Simulation summary

Within r2SCAN, TlBiF4 (space group Pmn21) is found to have a crystallographic density D_x of 8.20 g/cc, a signed distance to the hull of all other phases (positive above) of 26 meV per atom and a cohesive energy of 3.68 eV atom⁻¹.

Within r²SCAN+U+rVV10, RbCrCl3 (space group P21/c) is found to have a crystallographic density D_x of 3.16 g/cc and a signed distance to the hull of all other phases (positive above) of -10 meV per atom.

KHg2(SO3)Cl3 (space group Cmc21) was studied in r²SCAN+rVV10, where its net spin moment equals 0.0 μB per atom.

Within r²SCAN+rVV10, CuMoCl4 (space group P-1) is found to have a crystallographic density D_x of 3.90 g/cc, a signed distance to the hull of all other phases (positive above) of 57 meV per atom and a cohesive energy of 3.56 eV atom⁻¹.

Sr2TaO3(BO3) (space group P21) was studied in r2SCAN, where its calculated E_g equals 3.6 eV.

CrTiN2 (space group P4/mmm) was studied in PBE, where its largest site-resolved magnetic moment equals 2.01 μ_B, its magnetic polarization J equals 0.00 T, its Fermi-level spin polarization magnitude equals 0.0 % and its energy of the lowest non-ferromagnetic order relative to the ferromagnetic state equals -53 meV per magnetic atom.

Within PBE, ErSF (space group P63mc) (remark: 4f moments left out) is found to have a net spin moment of 0.0 μB per atom.

Within PBEsol against the same mixture, ordered Sn0.6Ge0.4O2 (space group P21/c) (compare: mixture) is found to have a PBEsol decomposition energy ΔE_decomp (compound minus competing-phase mixture) of 52 meV per atom.

Within r²SCAN+U, YCrSiO5 (space group C2/c) is found to have a crystallographic density D_x of 4.62 g/cc and a signed distance to the hull of all other phases (positive above) of 43 meV per atom.

Within r²SCAN+U fit to orders, Monte Carlo, KPdCrF6 (space group R3) is found to have a Curie temperature T_C by total-energy mapping of 149 K.

SrCoGe2O6 (space group R3) was studied in r²SCAN+U, where its largest site-resolved magnetic moment equals 2.57 μ_B, its magnetic polarization J equals 0.00 T and its energy of the lowest non-ferromagnetic order relative to the ferromagnetic state equals -2.4 meV per magnetic atom.

Within r2SCAN, Fe4NiAl8 (space group I4mm) is found to have a largest site-resolved magnetic moment of 1.11 μ_B, a magnetic polarization J of 0.00 T, a Fermi-level spin polarization magnitude of 0.0 % and an energy of the lowest non-ferromagnetic order relative to the ferromagnetic state of -17 meV per magnetic atom.

CaAuZn (space group Pnma) was studied in r2SCAN, where its net spin moment equals 0.0 μB per atom.

BaAl2Si4 (space group I4/mmm) was studied in r2SCAN, where its net spin moment equals 0.0 μB per atom.

MoFeNi6 (space group P-6m2) was studied in r2SCAN, where its net spin moment equals 0.8 μB per atom.

(N2S3)(AsF6)2 (space group P1) was studied in r²SCAN+D3, where its cell volume per atom equals 14 Å³/atom.

AgMo6Te6 (space group C2/m) was studied in PBE, where its calculated E_g equals 0.0 eV.

Within r²SCAN+rVV10, Na3Ga2Sn2Bi (space group Cmcm) is found to have a crystallographic density D_x of 5.23 g/cc, a cohesive energy of 2.64 eV atom⁻¹ and a D(E_F) of 0.131 per eV per atom.

U3Pd2Ga9 (space group Immm) was studied in r2SCAN, where its crystallographic density D_x equals 9.88 g/cc, its signed distance to the hull of all other phases (positive above) equals 53 meV per atom, its cohesive energy equals 4.04 eV atom⁻¹ and its D(E_F) equals 0.36 per eV per atom.

Gd2AsF3 (space group P-3m1) was studied in r2SCAN, where its cell volume per atom equals 16 Å³/atom.

Li3GdF6 (space group P21/m) was studied in r²SCAN+rVV10 (remark: the magnetic order is undecided), where its net spin moment equals 0.7 μB per atom.

USeS (space group P-62m) was studied in r2SCAN, where its ΔE_f equals -1.7 eV atom⁻¹.

La3Pt4 (space group I-43d) was studied in PBE, where its cell volume per atom equals 25 Å³/atom.

CsTiCl4 (space group Cmcm) was studied in r²SCAN+U+rVV10, where its largest site-resolved magnetic moment equals 0.82 μ_B, its magnetic polarization J equals 0.00 T and its energy of the lowest non-ferromagnetic order relative to the ferromagnetic state equals -19 meV per magnetic atom.